{"compound": "yttrium copper oxide (Y3CuO)", "space_group": "#63", "system": "neutral copper vacancy defect (Vac_Cu), 30-atom host supercell, chemical potentials taken from the elemental phases", "method": "PBEsol", "formation energy [eV]": 1.2}
{"compound": "MgZr4N5", "space_group": "I4/m", "system": "neutral Zr vacancy, 30-atom cell, from the pure elements", "method": "r2SCAN", "formation energy [eV]": 3.6}
{"compound": "alpha2-Ti3Al", "system": "neutral aluminum-on-titanium antisite (Al_Ti), 24-atom simulation cell, Al-rich chemical potentials", "method": "PBEsol", "formation energy [eV]": -0.6}
{"compound": "ordered Sn0.5Ge0.5Se2", "space_group": "#112", "system": "neutral germanium vacancy defect (Vac_Ge), 24-atom host supercell, chemical potentials taken from the elemental phases", "method": "SevenNet-0+D3(BJ) (machine-learned potential)", "formation energy [eV]": 1.7}
{"compound": "In7AlP8", "space_group": "Fmm2", "system": "neutral Li interstitial, 32-atom cell, from the pure elements", "method": "HSE06", "remark": "doubtful: it includes the strain energy of another functional's geometry", "formation energy [eV]": 0.6}
{"compound": "strontium platinum hydride (SrPtH4)", "space_group": "#71", "system": "neutral copper interstitial defect (Cu_i), 36-atom host supercell, chemical potentials taken from the elemental phases", "method": "WC", "remark": "doubtful: it includes the strain energy of another functional's geometry", "formation energy [eV]": 1.1}
{"compound": "MgSc2In intermetallic", "space_group": "#63", "system": "neutral scandium vacancy defect (Vac_Sc), 32-atom host supercell, chemical potentials taken from the elemental phases", "method": "r2SCAN", "formation energy [eV]": 1.6}
{"compound": "Pt4Sn intermetallic", "space_group": "#15", "system": "neutral tin vacancy defect (Vac_Sn), 30-atom simulation cell, Pt-rich chemical potentials", "method": "r²SCAN+SOC", "remark": "doubtful: it includes the strain energy of another functional's geometry", "formation energy [eV]": 1.4}
{"compound": "magnesium beryllium cadmium sulfide (Mg2BeCdS4)", "space_group": "#160", "system": "neutral magnesium-on-beryllium antisite (Mg_Be) (site 1 of 2), 64-atom host supercell, chemical potentials taken from the elemental phases", "method": "PBEsol", "formation energy [eV]": -1.3}
{"compound": "indium gallium aluminum nitride (In2Ga2Al3N7)", "space_group": "#8", "system": "neutral gallium-on-aluminum antisite (Ga_Al) (site 1 of 3), 28-atom host supercell, chemical potentials taken from the elemental phases", "method": "LDA", "remark": "doubtful: it includes the strain energy of another functional's geometry", "formation energy [eV]": 1.9}
{"compound": "silver copper tin sulfide (Ag2CuSnS4)", "space_group": "#82", "system": "neutral oxygen interstitial defect (O_i), 32-atom host supercell, chemical potentials taken from the elemental phases", "method": "r2SCAN", "formation energy [eV]": -0.3}
{"compound": "CdHg4Zn3Te8", "space_group": "Cmm2", "system": "neutral Hg interstitial, 32-atom cell, from the pure elements", "method": "TM", "remark": "doubtful: it includes the strain energy of another functional's geometry", "formation energy [eV]": 1.0}
{"compound": "Mg3Pt12Bi intermetallic", "space_group": "#123", "system": "neutral platinum vacancy defect (Vac_Pt) (site 5 of 5), 32-atom host supercell, chemical potentials taken from the elemental phases", "method": "PBEsol", "formation energy [eV]": 0.8}
{"compound": "Ta2W3Mo2 intermetallic", "space_group": "#12", "system": "neutral tungsten vacancy defect (Vac_W) (8-fold site), 28-atom host supercell, chemical potentials taken from the elemental phases", "method": "HSE06", "remark": "doubtful: it includes the strain energy of another functional's geometry", "formation energy [eV]": 4.3}
{"compound": "Cu2TeBr6", "space_group": "#148", "system": "neutral tellurium-on-copper antisite (Te_Cu), 36-atom host supercell, chemical potentials taken from the elemental phases", "method": "LDA", "remark": "doubtful: it includes the strain energy of another functional's geometry", "formation energy [eV]": 1.8}
{"compound": "LaNiBi intermetallic", "space_group": "#216", "system": "neutral bismuth vacancy defect (Vac_Bi), 24-atom host supercell, chemical potentials taken from the elemental phases", "method": "HSE06", "remark": "doubtful: it includes the strain energy of another functional's geometry", "formation energy [eV]": 3.9}
{"compound": "Sr2Au3Ga", "space_group": "Pmm2", "system": "neutral Au vacancy (next to 1 Au and 2 Ga), 24-atom cell, from the pure elements", "method": "mBEEF", "remark": "doubtful: it includes the strain energy of another functional's geometry", "formation energy [eV]": 1.7}
{"compound": "BaHBr2", "space_group": "#10", "system": "neutral oxygen interstitial defect (O_i), 32-atom host supercell, chemical potentials taken from the elemental phases", "method": "PBEsol", "formation energy [eV]": -2.8}
{"compound": "Sc4Ga2CN", "space_group": "#164", "system": "neutral hydrogen interstitial defect (H_i), 32-atom host supercell, chemical potentials taken from the elemental phases", "method": "LDA", "remark": "doubtful: it includes the strain energy of another functional's geometry", "formation energy [eV]": -0.9}
{"compound": "Hf4Zr2C3N3", "space_group": "Pmm2", "system": "neutral N vacancy (site 2 of 3), 24-atom cell, from the pure elements", "method": "r²SCAN+SOC", "formation energy [eV]": 3.6}
{"compound": "MgZn5S2Se4", "space_group": "#8", "system": "neutral zinc vacancy defect (Vac_Zn) (site 3 of 5), 24-atom host supercell, chemical potentials taken from the elemental phases", "method": "r2SCAN", "formation energy [eV]": 4.3}
{"compound": "Pd5AuIn6", "space_group": "P2/m", "system": "neutral C interstitial, 24-atom cell, from the pure elements", "method": "LDA", "remark": "doubtful: it includes the strain energy of another functional's geometry", "formation energy [eV]": 3.7}
{"compound": "TaW3S7Te", "space_group": "#156", "system": "neutral sulfur self-interstitial (S_i), 36-atom host supercell, chemical potentials taken from the elemental phases", "method": "HSE06+D3(BJ)", "remark": "doubtful: it includes the strain energy of another functional's geometry", "formation energy [eV]": -0.5}
{"compound": "ordered Hf0.5Ti0.5SiO4", "space_group": "#21", "system": "neutral oxygen vacancy defect (Vac_O) (site 2 of 3), 48-atom host supercell, chemical potentials taken from the elemental phases", "method": "r2SCAN", "remark": "doubtful: the cell isn't fully relaxed", "formation energy [eV]": 6.0}
{"compound": "Hg3Zn2Se2Te3", "space_group": "Cm", "system": "neutral Te vacancy (site 3 of 3), 30-atom cell, from the pure elements", "method": "LDA", "remark": "doubtful: it includes the strain energy of another functional's geometry", "formation energy [eV]": 2.0}
{"compound": "iridium cobalt silicide (Ir3CoSi2)", "space_group": "#26", "system": "neutral cobalt-on-iridium antisite (Co_Ir) (next to 8 Ir and 5 Si), 24-atom host supercell, chemical potentials taken from the elemental phases", "method": "HSE06", "remark": "doubtful: it includes the strain energy of another functional's geometry", "formation energy [eV]": -0.3}
{"compound": "platinum nickel germanide (Pt5NiGe4)", "space_group": "#38", "system": "neutral platinum vacancy defect (Vac_Pt) (site 1 of 3), 30-atom host supercell, chemical potentials taken from the elemental phases", "method": "r2SCAN", "formation energy [eV]": 1.0}
{"compound": "TiBr2I", "space_group": "#38", "system": "neutral oxygen interstitial defect (O_i), 32-atom host supercell, chemical potentials taken from the elemental phases", "method": "r2SCAN", "remark": "doubtful: it includes the strain energy of another functional's geometry", "formation energy [eV]": -2.2}
{"compound": "tungsten titanium molybdenum telluride (WTiMo2Te8)", "space_group": "#187", "system": "neutral tungsten vacancy defect (Vac_W), 48-atom host supercell, chemical potentials taken from the elemental phases", "method": "HSE06", "remark": "doubtful: it includes the strain energy of another functional's geometry", "formation energy [eV]": 3.1}
{"compound": "Ti2NbIn", "space_group": "P4/mmm", "system": "neutral In-on-Nb antisite, 32-atom cell, from the pure elements", "method": "MACE-MPA-0 (machine-learned potential)", "formation energy [eV]": 0.3}
{"compound": "ordered Hf0.2Ti0.8Se1.6Te0.4", "space_group": "#164", "system": "neutral titanium self-interstitial (Ti_i), 45-atom host supercell, chemical potentials taken from the elemental phases", "method": "rev-vdW-DF2", "remark": "doubtful: it includes the strain energy of another functional's geometry", "formation energy [eV]": -0.8}
{"compound": "Sc2HfNiCu2Al3", "space_group": "#8", "system": "neutral scandium vacancy defect (Vac_Sc), 27-atom host supercell, chemical potentials taken from the elemental phases", "method": "HSE06", "remark": "doubtful: it includes the strain energy of another functional's geometry", "formation energy [eV]": 3.3}